{"compound": "RuO2", "space_group": "P42/mnm, #136", "system": "diffusion of interstitial carbon", "method": "r²SCAN", "remark": "not checked against measurements; run without spin, though r2SCAN would give the crystal moments; one hop wasn't confirmed by a DFT saddle, so a barrier may be higher", "diffusion barrier along [001] without ZPE correction [eV]": 1.03, "ZPE-corrected diffusion barrier along [001] [eV]": 1.00}
{"compound": "TaN", "space_group": "P-62m, #189", "system": "diffusion of interstitial iodine, host N pushed off its site and replaced by I in the relaxed initial state", "method": "r2SCAN+rVV10 on rescaled r2SCAN geometries", "remark": "not checked against measurements; the small cell strains the interstitial, raising its energy; the small cell strains the saddle, raising its energy; a lower path may have been missed", "diffusion barrier along [001] without ZPE correction [eV]": 3.95, "E_m along [001] (incl. r2SCAN ZPE) [eV]": 3.94}